First-principles data

Ti2MgO4 (Fd-3m, no. 227), uniaxial [001] strain of +2%, laterally clamped / GFN1-xTB (tight binding) / density of states within about 0.4 eV of the Fermi level: 1.143 states/eV per atom / energy relative to the unstrained cell: 1.927 meV/atom / uniaxial stress, positive in tension: 2.733 GPa
Al3Cr8C (P422, no. 89) / GGA-PBEsol / density of states within about 0.4 eV of the Fermi level: 0.932 states/eV per atom / shear modulus (Hill average): 89.52 GPa / Young's modulus (Hill average): 233.5 GPa / elastic constant C11: 298.6 GPa / elastic constant C12: 195.8 GPa / elastic constant C13: 123.7 GPa
Cu2CaO3 (Pmmn, no. 59) / HISS / density of states within about 0.4 eV of the Fermi level: 0.190 states/eV per atom
SiTe2 (Fd-3m, no. 227) / LDA (VWN) (remark: doubtful) / density of states within about 0.4 eV of the Fermi level: 0.622 states/eV per atom
ordered Mo0.5W0.5C (P-1, no. 2) / r²SCAN / density of states within about 0.4 eV of the Fermi level: 0.448 states/eV per atom / highest zone-centre vibration of the computed cell: 656.1 cm⁻¹ / energy of mixing from WC and MoC in the Cmcm structure: -5.119 meV/atom
HfTa2Si3C6 (P3m1, no. 156) / HSE / density of states within about 0.4 eV of the Fermi level: 0.254 states/eV per atom
ordered Sn0.4Si0.5Ge0.1 (Imm2, no. 44) / r2SCAN+rVV10 / density of states within about 0.4 eV of the Fermi level: 0.067 states/eV per atom / energy of mixing from Sn2Si3 and Sn2Ge3 in the Imm2 structure: 2.928 meV/atom
Ga3AlAg6Ca2 (P-6m2, no. 187) / r2SCAN+SOC / density of states within about 0.4 eV of the Fermi level: 0.361 states/eV per atom
NbTaAl2S8 (Immm, no. 71) / LDA / density of states within about 0.4 eV of the Fermi level: 0.192 states/eV per atom
Ni4La2AsPN2 (Amm2, no. 38) / r2SCAN+rVV10 / density of states within about 0.4 eV of the Fermi level: 0.638 states/eV per atom
PbSnGe2 (P3m1, no. 156) / rev-vdW-DF2 / density of states within about 0.4 eV of the Fermi level: 0.151 states/eV per atom / shear modulus (Hill average): 21.33 GPa / Young's modulus (Hill average): 53.92 GPa / elastic constant C11: 70.21 GPa / elastic constant C12: 24.53 GPa / elastic constant C13: 19.48 GPa
BaMgCdGe2 (F222) / GGA-PBEsol / density of states within about 0.4 eV of the Fermi level: 0.363 states/eV per atom / highest zone-centre vibration of the computed cell: 236.7 cm⁻¹ / energy of mixing from BaMg2Ge2 and BaCd2Ge2 in the I4/mmm structure: -13.17 meV/atom
ordered Hf0.25Zr0.75B (Cm, no. 8) / r²SCAN / density of states within about 0.4 eV of the Fermi level: 0.585 states/eV per atom / highest zone-centre vibration of the computed cell: 604.9 cm⁻¹ / energy of mixing from HfB and ZrB in the Cmcm structure: 3.077 meV/atom
Ag / r2SCAN+rVV10 / density of states within about 0.4 eV of the Fermi level: 0.253 states/eV per atom / Drude plasma energy (mean over directions): 9.407 eV / resistivity times mean free path, ρλ (mean over directions): 8.411 10⁻¹⁶ Ω m²; vs experimental value: plasma energy = 9.1 eV (Drude, interband term separate)
Sn2Ta2S7Se (P3m1, no. 156), -1.5% [11-20] uniaxial strain / MVS / density of states within about 0.4 eV of the Fermi level: 0.277 states/eV per atom
antiperovskite La3InN (Pm-3m) / optB88-vdW / density of states within about 0.4 eV of the Fermi level: 0.595 states/eV per atom